hexagonal NbAuZn4 [#191] was studied in r2SCAN meta-GGA, where its states at the Fermi level per eV per atom of its element (Nb 4d) equals 1.30, its states at the Fermi level per eV per atom of its element (Au 5d) equals 0.093 and its states at the Fermi level per eV per atom of its element (Zn 3d) equals 0.011.
tetragonal SrPd3Ga4 [#123] was studied in r2SCAN meta-GGA, where its states at the Fermi level per eV per atom of its element (Sr 4d) equals 0.35, its states at the Fermi level per eV per atom of its element (Pd 4d) equals 0.23, its states at the Fermi level per eV per atom of its element (Ga 4s) equals 0.077 and its states at the Fermi level per eV per atom of its element (Ga 4p) equals 0.39.
orthorhombic Ca4Ag3In [#25] was studied in r2SCAN meta-GGA, where its states at the Fermi level per eV per atom of its element (Ca 3d) equals 0.56, its states at the Fermi level per eV per atom of its element (Ag 4d) equals 0.030, its states at the Fermi level per eV per atom of its element (In 5s) equals 0.027 and its states at the Fermi level per eV per atom of its element (In 5p) equals 1.22.
Within r2SCAN meta-GGA, orthorhombic Rh5Pt6Cu [#71] is found to have a states at the Fermi level per eV per atom of its element (Rh 4d) of 1.74, a states at the Fermi level per eV per atom of its element (Pt 5d) of 1.03 and a states at the Fermi level per eV per atom of its element (Cu 3d) of 0.36.
Within r2SCAN meta-GGA, tetragonal Nb4WMo5 [#123] is found to have a states at the Fermi level per eV per atom of its element (Nb 4d) of 0.38, a states at the Fermi level per eV per atom of its element (W 5d) of 0.25 and a states at the Fermi level per eV per atom of its element (Mo 4d) of 0.54.
orthorhombic Mg5Pt2 [#72] was studied in r2SCAN meta-GGA, where its states at the Fermi level per eV per atom of its element (Pt 5d) equals 0.16.
orthorhombic AgGa5 [#65] was studied in r2SCAN meta-GGA, where its states at the Fermi level per eV per atom of its element (Ag 4d) equals 0.065, its states at the Fermi level per eV per atom of its element (Ga 4s) equals 0.12 and its states at the Fermi level per eV per atom of its element (Ga 4p) equals 0.26.
rhombohedral NiAu3Bi8 [#148] was studied in r²SCAN+rVV10, where its states at the Fermi level per eV per atom of its element (Ni 3d) equals 0.53, its states at the Fermi level per eV per atom of its element (Au 5d) equals 0.12, its states at the Fermi level per eV per atom of its element (Bi 6s) equals 0.040 and its states at the Fermi level per eV per atom of its element (Bi 6p) equals 0.58.
orthorhombic LaZnZr2N4 [#63] was studied in r2SCAN meta-GGA, where its states at the Fermi level per eV per atom of its element (La 5d) equals 0.071, its states at the Fermi level per eV per atom of its element (La 4f) equals 0.11, its states at the Fermi level per eV per atom of its element (Zn 3d) equals 0.015, its states at the Fermi level per eV per atom of its element (Zr 4d) equals 0.43 and its states at the Fermi level per eV per atom of its element (N 2p) equals 0.054.
Mg12InGa6 [R-3] was studied in r2SCAN meta-GGA, where its states at the Fermi level per eV per atom of its element (In 5s) equals 0.066, its states at the Fermi level per eV per atom of its element (In 5p) equals 0.44, its states at the Fermi level per eV per atom of its element (Ga 4s) equals 0.11 and its states at the Fermi level per eV per atom of its element (Ga 4p) equals 0.48.
orthorhombic NdCr2B6 [#71] was studied in r2SCAN meta-GGA, where its states at the Fermi level per eV per atom of its element (Nd 5d) equals 0.25, its states at the Fermi level per eV per atom of its element (Cr 3d) equals 1.02 and its states at the Fermi level per eV per atom of its element (B 2p) equals 0.092.
Within r2SCAN meta-GGA, tetragonal Sr2Rh3CuSn4 [#115] is found to have a states at the Fermi level per eV per atom of its element (Sr 4d) of 0.44, a states at the Fermi level per eV per atom of its element (Rh 4d) of 0.63, a states at the Fermi level per eV per atom of its element (Cu 3d) of 0.11, a states at the Fermi level per eV per atom of its element (Sn 5s) of 0.052 and a states at the Fermi level per eV per atom of its element (Sn 5p) of 0.47.
Within r2SCAN meta-GGA, hexagonal Sc3MgC [#194] is found to have a states at the Fermi level per eV per atom of its element (Sc 3d) of 0.46 and a states at the Fermi level per eV per atom of its element (C 2p) of 0.057.
TiNi9Sb2 [P4/mmm] was studied in r2SCAN meta-GGA, where its states at the Fermi level per eV per atom of its element (Ti 3d) equals 0.52, its states at the Fermi level per eV per atom of its element (Ni 3d) equals 0.69, its states at the Fermi level per eV per atom of its element (Sb 5s) equals 0.016 and its states at the Fermi level per eV per atom of its element (Sb 5p) equals 0.63.
Within r2SCAN meta-GGA, tetragonal Nb2PtBe2 [#127] is found to have a states at the Fermi level per eV per atom of its element (Nb 4d) of 0.75 and a states at the Fermi level per eV per atom of its element (Pt 5d) of 0.28.
tetragonal Ca2ScPd2 [#127] was studied in r2SCAN meta-GGA, where its states at the Fermi level per eV per atom of its element (Ca 3d) equals 0.39, its states at the Fermi level per eV per atom of its element (Sc 3d) equals 1.09 and its states at the Fermi level per eV per atom of its element (Pd 4d) equals 0.12.
Within r²SCAN+rVV10, rhombohedral Ge3Te4 [#166] is found to have a states at the Fermi level per eV per atom of its element (Ge 4s) of 0.30, a states at the Fermi level per eV per atom of its element (Ge 4p) of 0.12, a states at the Fermi level per eV per atom of its element (Te 5s) of 0.010 and a states at the Fermi level per eV per atom of its element (Te 5p) of 0.72.
Within r2SCAN meta-GGA, hexagonal Ho5Ga3 [#193] is found to have a states at the Fermi level per eV per atom of its element (Ho 5d) of 0.83, a states at the Fermi level per eV per atom of its element (Ga 4s) of 0.018 and a states at the Fermi level per eV per atom of its element (Ga 4p) of 0.90.
Within r2SCAN meta-GGA, CaLa2RuC4 [C2/m] is found to have a states at the Fermi level per eV per atom of its element (Ca 3d) of 0.14, a states at the Fermi level per eV per atom of its element (La 5d) of 0.64, a states at the Fermi level per eV per atom of its element (La 4f) of 0.083, a states at the Fermi level per eV per atom of its element (Ru 4d) of 0.60 and a states at the Fermi level per eV per atom of its element (C 2p) of 0.17.
Within r²SCAN+rVV10, monoclinic La2Y2S3 [#12] is found to have a states at the Fermi level per eV per atom of its element (La 5d) of 0.70, a states at the Fermi level per eV per atom of its element (La 4f) of 0.16, a states at the Fermi level per eV per atom of its element (Y 4d) of 0.81 and a states at the Fermi level per eV per atom of its element (S 3p) of 0.054.
Within r²SCAN+rVV10, hexagonal Y3ZrBi5 [#193] is found to have a states at the Fermi level per eV per atom of its element (Y 4d) of 0.33, a states at the Fermi level per eV per atom of its element (Zr 4d) of 0.50, a states at the Fermi level per eV per atom of its element (Bi 6s) of 0.010 and a states at the Fermi level per eV per atom of its element (Bi 6p) of 0.35.
orthorhombic CrRhO4 [#65] was studied in r²SCAN+U, where its states at the Fermi level per eV per atom of its element (Cr 3d) equals 0.23, its states at the Fermi level per eV per atom of its element (Rh 4d) equals 0.31 and its states at the Fermi level per eV per atom of its element (O 2p) equals 0.15.
orthorhombic Sc4MgGe4 [#62] was studied in r2SCAN meta-GGA, where its states at the Fermi level per eV per atom of its element (Sc 3d) equals 0.90, its states at the Fermi level per eV per atom of its element (Ge 4s) equals 0.015 and its states at the Fermi level per eV per atom of its element (Ge 4p) equals 0.22.
Within r2SCAN meta-GGA, tetragonal Tb4Co3Ga16 [#123] is found to have a states at the Fermi level per eV per atom of its element (Tb 5d) of 0.18, a states at the Fermi level per eV per atom of its element (Co 3d) of 0.31, a states at the Fermi level per eV per atom of its element (Ga 4s) of 0.019 and a states at the Fermi level per eV per atom of its element (Ga 4p) of 0.11.